Simulation summary

transition-state theory on rev-vdW-DF2//r2SCAN+rVV10 predicts that the reaction Hf(NEtMe)4 → HfC12H32N4(H)* (in which the surface's O-H bond parts, with what it took from the surface in brackets; Hf(NEtMe)4 = tetrakis(ethylmethylamido)hafnium) at a full inhibitor layer of bis(dimethylamino)dimethylsilane (bound by SiMe2(NMe2)2 + H* → SiC4H12N* + C2H7N; 1.7 per nm²), less one molecule per cell, on amorphous HfO2 with 6.7 OH/nm² (10 Pa gas pressure, 1.19 nm² cell) (remark: not checked against measurements; crowded by its periodic images; one patch of a glass that a learned potential made; with estimated vibrations) has a log10 of the first-order rate constant for reaction of the adsorbed species, in s⁻¹, at 250 °C of 9.5. binary-encounter-Bethe (BEB) theory on Hartree-Fock orbitals with an ωB97M-V threshold gives gaseous AlH(OSiH3) (name: hydrido(siloxo)aluminium) (remark: not checked against measurements) a total cross section for ionization by electron impact at 8 eV of 0.0357 Å², a total cross section for ionization by electron impact at 10 eV of 0.428 Å², a total cross section for ionization by electron impact at 12 eV of 0.768 Å², a total cross section for ionization by electron impact at 15 eV of 1.82 Å², a total cross section for ionization by electron impact at 20 eV of 3.95 Å² and a total cross section for ionization by electron impact at 30 eV of 6.77 Å². r2SCAN+rVV10//rev-vdW-DF2 gives Al–F bond cleavage (Al(CH3CH(CH2)CH3)3F* → Al(CH3CH(CH2)CH3)3* + F*) on the Al termination of γ-TiAl(110) (remark: this method puts whole depositions too far uphill; the slab's lower magnetic state isn't used) a reaction energy for separately adsorbed reactants and products of 0.57 eV. RPBE//rev-vdW-DF2 predicts that the reaction HN(CH3)2* → CH3NHCH2* + H* on Cu(111) (remark: not checked against measurements) has a reaction energy for separately adsorbed reactants and products of 1.02 eV. RPBE on r2SCAN+rVV10 geometries predicts that isolated Au atom on a suspended pristine InSe monolayer (remark: the same calculation in r2SCAN+rVV10 missed its lab check; may not be converged) has a ΔETS for atom permeation, referenced to the gas-phase atom of 0.41 eV. r2SCAN+rVV10 gives a single Rh adatom on free-standing monolayer h-BN with one B monovacancy under 2% biaxial tensile strain (at the relaxed adatom position) (remark: this method missed its lab check) an atom-to-midplane distance of the sheet of 1.06 Å. r2SCAN gives a Zn atom (bonded to 4 O at 1.93 to 2.02 Å) (the lower in coupling of 2 such) in amorphous In-Zn oxide (In:Zn = 1:3) (defect-free, quenched sample 1) (remark: such values missed their lab check; a learned potential made the glass) a ⁶⁷Zn NMR quadrupolar coupling parameter C_Q of -10.4 MHz and a quadrupolar asymmetry parameter ηQ of 0.73. HISS gives F_O in amorphous In-Ga-Zn-O (In:Ga:Zn = 2:1:2) (Fermi energy at the conduction band edge, ½F2 and ½O2 reference states, O site formerly bound to Ga (1.80 Å), Zn (1.96 Å), In (2.10 Å)) (remark: a learned potential made the glass; not checked against measurements; one site in one model) an energy required to form the defect in charge state +1 of -0.07 eV and an energy required to form the defect in charge state -1 of 0.99 eV. HSE06 gives a nearest-neighbor Al_La–O_i pair in hexagonal La2O3 (No. 164) (minimum-energy configuration at every charge state) (remark: the supercell may bias an open shell's anisotropy; not checked against measurements) a lowest principal value of the force dipole tensor at defect charge q = +1, Fermi level at the top of the valence band (positive when it dilates the crystal) of -8.9 eV, an intermediate principal value of the elastic dipole tensor (positive = expansive) for charge state +1, Fermi level at the VBM of -1.8 eV and a P1 in the +1 charge state for EF = Ev (elastic dipole principal values ordered P1 ≥ P2 ≥ P3, positive for dilatation of the crystal) of 7.7 eV. PBE0-D3(BJ)//ωB97X-D3(BJ) gives gaseous IrH2F (name: fluorodihydridoiridium) (remark: not checked against measurements) a vertical ionization potential of 9.54 eV, an AIE of 9.42 eV, an EA_vert of 1.01 eV, an adiabatic electron affinity of 2.26 eV and a vertical photodetachment energy of the anion of 2.46 eV. HSE06+rVV10 on r2SCAN+rVV10 geometries predicts that isolated Rh atom on a suspended pristine GaSe monolayer (remark: not checked against measurements) has a permeation barrier across the sheet, referenced to the lowest-energy site of 2.39 eV. RPBE gives Y on W's site in W (Im-3m) (remark: the same calculation in PBEsol missed its lab check) an isotropic elastic dipole (positive for lattice expansion) of 13.2 eV.